DFT results

An In atom (neighbours O at 2.11, 2.11, 2.12, 2.14 and 2.17 Å; nearest metal In at 3.15 Å; 3.03 Å from the defect) at an O vacancy (charge +1; the missing O was bonded to 1 In and 2 Zn; nearest metals Zn at 1.8 Å, In at 1.9 Å, Zn at 1.9 Å, Zn at 2.9 Å and In at 3.0 Å) in a-InGaZnO (In:Ga:Zn = 1:1:4) was studied in LAK on r2SCAN geometries (remark: not checked against measurements; a learned potential made the glass; the isotropic part lacks core polarization; this form is never the stable one in HSE06), where its isotropic ¹¹⁵In hyperfine coupling equals -23.1 MHz, its principal ¹¹⁵In hyperfine value (smallest in size) equals -22.3 MHz, its principal ¹¹⁵In hyperfine value (middle in size) equals -23.0 MHz and its principal ¹¹⁵In hyperfine value (largest in size) equals -24.0 MHz. the reaction MoONCl3* → MoOCl3* + N* on Mo/N-terminated β-Mo2N(001) was studied in r2SCAN+rVV10//rev-vdW-DF2 (remark: this method puts whole depositions too far uphill), where its reaction energy (each species adsorbed separately) equals -1.40 eV. Within DFT (PBEsol), beryllium- and tungsten-doped TiO2 anatase (1 Be and 1 W in place of titanium in 8 formula units) (lowest arrangement found, stress-free, space group P1, the ideal anatase cell's axes a ≤ b, single domain at 0 K and fixed strain) (remark: the same calculation in r2SCAN+rVV10 missed its lab check; the cell is polar, so this may be a frozen ferroelectric's response) is found to have a permittivity between fields of ±1 MV/cm (along a) of 46.7, a polarization induced by 1 MV/cm (along a, in the stiffer sense) of 4.04 μC/cm², an energy density stored at 1 MV/cm (along a, in the stiffer sense) of 2.00 J/cm³, a polarization induced by 1 MV/cm (along a, in the softer sense) of 4.06 μC/cm² and an energy density stored at 1 MV/cm (along a, in the softer sense) of 2.01 J/cm³. A Ga atom (bonded to 4 O; 2.39 Å from the defect) at interstitial H (charge -1; as a hydroxyl; nearest metals Ga at 2.4 Å, Zn at 2.5 Å, Zn at 2.5 Å, Zn at 2.6 Å and Zn at 3.0 Å) in amorphous ternary oxide containing gallium and zinc in a mole ratio of 1 to 5 was studied in r2SCAN meta-GGA (remark: such values missed their lab check; a learned potential made the glass; it may ionize in a larger cell; metals trap two of the electrons, and in HSE06 such forms are almost never as stable as charge +1; includes a lasting rearrangement of the glass), where its quadrupole coupling C_Q of ⁷¹Ga equals -19.4 MHz and its field-gradient asymmetry η equals 0.65. the bond-breaking step that turns adsorbed AlH2I into adsorbed AlH2 plus iodine adatom on Al/Rh-terminated RhAl(110) was studied in RPBE//rev-vdW-DF2 (remark: this method puts whole depositions too far uphill; a bond is so stretched that an adsorbate may be little more than its pieces), where its reaction energy (each species adsorbed separately) equals 0.05 eV. The reaction HfCp2Me2 → Hf(C5H5)2Me* + Me* (HfCp2Me2 = bis(cyclopentadienyl)dimethylhafnium) on a-Ta2O5 slab with 4.7 surface OH per nm² (1.27 nm² cell) was studied in ωB97M-V//r2SCAN+rVV10 (remark: not checked against measurements; one patch of a glass that a learned potential made; the slab has a lower form), where its reaction energy (from the separated reactants to the adsorbed products) equals -1.69 eV. Within PBE0-D3(BJ)//ωB97X-D3(BJ), gaseous TeO2Cl (name: chlorodioxotellurium) (remark: not checked against measurements) is found to have a vertical ionization energy of 10.64 eV, an adiabatic ionization energy (the cation is rearranged) of 9.57 eV, a vertical electron affinity of 3.97 eV and an anion vertical detachment energy of 4.45 eV. Within r2SCAN ΔSCF, interstitial H next to interstitial O in hexagonal La2O3 [P-3m1] (charge +1, on the O site with 6 La at 2.73 Å, atom: O with 1 H at 0.98 Å, 6 La at 2.74 to 2.99 Å and 1 O at 3.40 Å, 1.0 Å from the defect) (remark: such values missed their lab check) is found to have a core-level O 1s binding-energy shift (relative to the same site in the perfect crystal) of 2.96 eV, a core-level O 1s binding-energy shift (relative to the mean over O's sites in the perfect crystal) of 2.70 eV, an initial-state part of the O 1s shift (relative to the same site in the perfect crystal) of 1.95 eV and a final-state (screening) part of the O 1s shift (relative to the same site in the perfect crystal) of 1.01 eV.